cubic CoSi (P2_13, cubic), B20 structure, uniaxial tension along [100] | RPBE | Cauchy stress at 30% tensile strain: 20.6 GPa
F-exchanged hydroxylated monoclinic HfO2(-111) slab with 2.3 terminal and 2.3 bridging OH nm⁻² and 3.1 F nm⁻² in place of OH, recoil ejection of F from the surface, outward normal impulse on the fluorine atom, bound to the surface via 2 hafnium neighbors and recessed 1.11 Å from the highest atom, 1.31 nm² simulation cell at 0 K | r²SCAN | mean length of its F-Hf bonds to the surface before the kick: 2.11 angstrom | initial Bader charge of the F recoil atom: -0.74 e | pre-recoil average Bader net charge of the hafnium atoms bonded to it: 2.67 e
zinc-blende InAs (F-43m), Gd on In's site, neutral | PBEsol (partly with r²SCAN force constants) + T-matrix and Boltzmann transport (remark: the same calculation in r2SCAN missed its lab check; the host's gap nearly or wholly closes in this functional) | phononic thermal conductivity at 300 K with 1 × 10¹⁷ defects per cubic centimeter: 20.7 W/m·K | phononic thermal conductivity at 300 K with 1 × 10¹⁸ defects per cubic centimeter: 20.2 W/m·K | phonon contribution to the thermal conductivity at 300 K with 1 × 10¹⁹ defects per cm³: 17.1 W/m·K | lattice thermal conductivity (LTC) with 1 × 10^20 defects/cm^3 at T = 300 K: 10.5 W/m·K | phononic thermal conductivity at 300 K with 1 × 10²¹ defects per cubic centimetre: 5.04 W/m·K
triclinic Ge4Se3S (P-1, triclinic), Ru_Ge center, ordered alloy, site 2i, nearest neighbors S ×1 and Se ×2, mean distance 2.53 Å, μ set to pure-element values | r²SCAN+rVV10 with HSE06 band edges (remark: not checked against measurements) | formation energy ΔE_f with the Fermi level at the center of the bandgap: 0.61 eV | equilibrium charge state for a mid-gap Fermi level: 0.00 e
OH-terminated anatase TiO2(001) (4.7 terminal OH nm⁻²), Ti atom (in F2HOTi; bonded to 2 F and O, and to 2 O of the surface) of the adsorbed product of the step O-TiF3* + H2O → O-TiF2(OH)* + HF (earlier: TiF4 binds at O-H and loses F as HF), coverage 0.78 × 10¹⁴ cm⁻² | r²SCAN ΔSCF on r²SCAN+rVV10 geometries (remark: its lab check passed, but had no case like this; the real surface's full reconstruction is left out; the product may have lower forms; less sure for a transition metal in a compound) | Ti 2p3/2 initial-state shift vs. the substrate line: -0.47 eV
low-cristobalite SiO2(101) with 4.9 single silanol groups per square nanometre, reaction O-Ti(C5H5)(NMe2)2* + O3 → O-Ti(NMe2)2(C5H5O3)* (oxidant's insertion; following O-H* + TiCp(NMe2)3 → O-Ti(C5H5)(NMe2)2* + HNMe2; the grafted Ti is bonded to one O of the surface), slab model with a 1.63 nm² lateral cell | transition-state theory on r²SCAN+rVV10 (remark: not checked against measurements; a higher saddle may lie on the way; an electron probably moves on adsorption; one determinant describes ozone poorly; the surface has already gained unpaired spins) | log k (base 10, s⁻¹) referenced to the adsorbed state, T = 100 °C: 0.8 | log k (base 10, s⁻¹) referenced to the adsorbed state, T = 200 °C: 3.2 | log k (base 10, s⁻¹) referenced to the adsorbed state, T = 300 °C: 4.7 | log k (base 10, s⁻¹) referenced to the adsorbed state, T = 400 °C: 5.8
ZnSe, H_Se center, defect charge +1, H in a relaxed off-site position, scattering by free carriers excluded, 1e20 defects per cm³ | HSE06 (partly with r²SCAN force constants) + T-matrix and Boltzmann transport (remark: the same calculation in r2SCAN missed its lab check on dopants that give free carriers; the defect's scattering is probably a little low) | avg. phonon-defect relaxation rate 1/τ_def (f = 0.5 THz): 0.34 ns⁻¹ | avg. phonon-defect relaxation rate 1/τ_def (f = 1 THz): 8.9 ns⁻¹ | avg. phonon-defect relaxation rate 1/τ_def (f = 1.5 THz): 66 ns⁻¹ | avg. phonon-defect relaxation rate 1/τ_def (f = 2 THz): 70 ns⁻¹ | avg. phonon-defect relaxation rate 1/τ_def (f = 3 THz): 74 ns⁻¹
GaN, Cd_Ga-Ca_Ga pair, lowest-energy configuration for each charge state | DD-r²SCAN (remark: the spin is unsure; not checked against measurements) | ε(0/+) − E_v: 0.33 eV | dε(+1/0)/dP, referenced to the VBM: -2 meV/GPa | pressure coefficient of the (+1/0) transition level relative to the conduction band, as depth below the CBM: 40 meV/GPa
N-doped Pca2₁ ZrO2 with N substituting on 3.12% of the anion sublattice and compensating O vacancies on 1.56% of O sites, epitaxially constrained to the polar phase's +2% biaxially strained (001) plane, in its own most stable orientation, Zr32O61N2 cell | HSE06 on r²SCAN+rVV10 geometries (remark: not checked against measurements) | theoretical bandgap energy (counting any defect levels): 4.64 eV
the aqueous cleavage of the Si-O bond of Si(C2H5)(CH3)2-OSiH3 (a cluster model of a silylated oxide or low-k film) by OH⁻, 3 further explicit waters, etchant at 1 mol/L, associative path | LC-ωPBE-D3(BJ)/SMD//B3LYP-D4 (remark: this method missed its lab check; the change with temperature is unreliable) | log₁₀(k_TST/s⁻¹) per bond (80 °C, [etchant] = 1 M): -0.6
SiO2 film on (1-100)-oriented 4H-SiC, C vacancy (charge -2; 5.6 Å into the 4H-SiC from the interface; nearest its centre are Si at 1.2 Å, Si at 1.8 Å and Si at 1.8 Å) in a stack | PBEsol on HSE06 geometries (remark: atoms' shifts narrowly missed their lab check; one small model of the interface) | change in initial-state Si 2p binding energy caused by the defect at one atom 1.2 Å from its centre: -0.95 eV | change in Si 2p binding energy on introducing the defect (initial-state model, 2-atom average at 1.8 Å from the defect centre): -1.33 eV | change in initial-state Si 2p binding energy caused by the defect at one atom 1.9 Å from its centre: -1.38 eV | initial-state contribution to the defect-induced C 1s binding-energy shift ΔE_B, averaged over 2 atoms 2.9 Å from the defect center (algebraically lower of 2 distinct shifts at that distance): -1.03 eV | defect-induced ΔE_B(C 1s) (initial state, one atom 2.9 Å from the defect center, higher of 2 distinct values there): -0.46 eV | defect-induced ΔE_B(C 1s) (initial state, one atom 3.0 Å from the defect center, lower of 2 distinct values there): -1.13 eV
the aqueous cleavage of the Y-O bond of Y(OH)2(H2O)-OY(OH)2(H2O) (a cluster model of Y2O3) by OH⁻, 3 further explicit waters, etchant at 1 mol/L, hydrolysis | LC-ωPBE-D3(BJ)/SMD//B3LYP-D4 (remark: this method missed its lab check; includes the metal's uptake of water; the metal may hold too few waters; forms with a further bridge, which can be much lower, were left out) | Gibbs free energy of the product complex relative to the separated reactants at 25 °C: -39.8 kJ mol⁻¹
HfZrO4 (Pc, monoclinic), v_O-Sr_Hf pair, ordered alloy, lowest-energy configuration for each charge state | HSE06 (remark: the supercell may bias an open shell's anisotropy; not checked against measurements) | CTL (0/-1) referenced to the valence band edge, cell volume changed hydrostatically by -1.5%: 4.244 eV | CTL (0/-1) referenced to the valence band edge, cell volume changed hydrostatically by +1.5%: 4.230 eV | ε(0/-1) − E_VBM at -2% biaxial (001) strain: 4.300 eV | ε(0/-1) − E_VBM at +2% biaxial (001) strain: 4.194 eV | defect level E(0/-1) − E_v, uniaxially stressed along [100] to -1% strain: 4.210 eV | defect level E(0/-1) − E_v, uniaxially stressed along [100] to +1% strain: 4.259 eV
a single Mo adatom on Al(111) with Si in a quarter of its top layer | r²SCAN+rVV10 (remark: not checked against measurements; the adatom is metastable, as it's lower once it enters or rearranges the surface; the added element's arrangement is assumed) | lowest hopping diffusion barrier: 1.135 eV | activation energy for adatom exchange with a surface atom: 0.170 eV
4H-SiC, v_Si-P_C pair, 4H polytype, charge -3, on the Si site with 4 C at 1.88 to 1.89 Å and the C site with 4 Si at 1.89 Å, atom: C with 3 Si at 1.78 Å, 2.1 Å from the defect | HSE06 ΔSCF on r²SCAN geometries (remark: such values missed their lab check) | ΔE_B(C 1s) relative to the same site in the perfect lattice: -3.00 eV | C 1s XPS chemical shift vs. the mean of all carbon sites in the defect-free crystal: -3.02 eV
NH2NH adsorbed on Ru(0001) precovered with 2.0 CH2CHCHCH2 per nm², 1.02 nm² cell | RPBE//rev-vdW-DF2 (remark: the same calculation in rev-vdW-DF2 missed its lab check on clean surfaces) | ΔE_f [NH3(g)/H2(g) reference]: 1.64 eV | ΔΔE_ads vs. clean surface (positive = weaker binding): 0.55 eV
fluorinated bixbyite In2O3(111), with 3.4 F per nm², reaction In(PEt3)* + 3 F* → In vacancy + InF3(PEt3)(g) at a top In atom (originally bonded to 3 O and 3 F), 1.78 nm² cell | RPBE//r²SCAN+rVV10 (remark: not checked against measurements; a state may be metastable) | etch product desorption energy: 2.28 eV
gas-phase oxygen atom transfer reaction RhH(PF3)3 + N2O → RhH(O)(PF3)3 + N2 | r²SCAN-D4//ωB97X-D3(BJ) (remark: the same calculation in ωB97M-V missed its lab check on activation energies; a far lower saddle may exist) | relative enthalpy of the triplet transition state for step 2 of 2 at 298 K (separated reactants = 0): 144.4 kJ mol⁻¹
Al substituting for W at the coincidence interface of tetragonal WSi2(110) with Ta-terminated WC-type TaN(0001), solute coverage 1 atom per 0.71 nm², 4:9 coincidence cell, 0.2° rotation, TaN strained 3.1% and 2.3% | RPBE (remark: the same calculation in r2SCAN missed its lab check; an idealized interface, with no sites tried inside the TaN; the conductor would break within itself first) | Rice-Wang strengthening energy per solute atom (positive = strengthening, negative = embrittling), solute remaining on the TaN surface: -0.68 eV
molybdenum acetylacetonate Mo(acac)3 on molybdenum (110) precovered with oxygen at 6.8 atoms/nm², 1.75 nm² cell, acac: acetylacetonate | RPBE//rev-vdW-DF2 (remark: the same calculation in rev-vdW-DF2 missed its lab check on clean surfaces) | adsorption energy E_ads (negative = bound): 0.24 eV | ΔΔE_ads vs. clean surface (positive = weaker binding): 2.23 eV
a-Al2O3 with 7.2 OH/nm², reaction O-H* + ZnEt2 → O-ZnEt* + C2H6 (first ligand exchange), slab model with a 1.11 nm² lateral cell | rev-vdW-DF2//r²SCAN+rVV10 (remark: r2SCAN+rVV10 missed its lab check on barriers; one patch of a glass that a learned potential made) | activation energy with respect to the adsorbed reactant: 0.36 eV | energy of the transition state above the separated reactants: -0.47 eV | barrier for the back reaction of the adsorbed products: 1.57 eV | overall reaction barrier, maximum energy rise from any state to a subsequent state, including product desorption: 0.36 eV
amorphous In-Ga-O with In:Ga = 1:5, O vacancy holding one H (charge -1; with two electrons trapped on metals) | r²SCAN (remark: not checked against measurements; a learned potential made the glass; without the cell's charged background, about 0.2 eV higher per unit of positive charge; with the core hole its sign may differ; some sites may ionize in a larger cell; some sites aren't minima in HSE06; some sites include a lasting rearrangement of the glass; most sites are probably less stable than at charge +1) | initial-state O 1s BE shift (avg. over O within 4 Å of the defect vs. same atoms without it, avg. of 29 sites): -0.09 eV | initial-state O 1s ⟨E_B(with defect) − E_B(without defect)⟩ over the same O atoms within 4 Å of the defect (minimum of 29 sites): -0.21 eV | initial-state O 1s binding energy shift (averaged over O atoms within 4 Å of the defect, relative to the same atoms in the defect-free structure, maximum of 29 sites): 0.08 eV
Si vacancy containing added H near the interface of Si4O5N2 with the (001) face of Si, 3.4 Å from interface 1 on the Si side | HISS (remark: one site in one model; shallow levels aren't counted) | equilibrium charge state at E_F = E_VBM of Si: 1 e | stable defect charge at the n-type limit of the Si gap (E_F = E_CBM): -1 e
atomic silicon incorporated interstitially just below the (111)-oriented Pd surface, Si in its lowest-energy position at 2.15–4.3 Å depth, 1.7 atoms nm⁻² | rev-vdW-DF2 (remark: metastable, as a structure with a displaced host atom lies lower) | Δr_max (host atoms): 0.43 angstrom | host-lattice strain energy: 1.88 eV